First-principles data

[GGA-PBEsol] Ge2Nb2O7 (space group C2/m) (remark: doubtful): electron band mass = 1.09 mₑ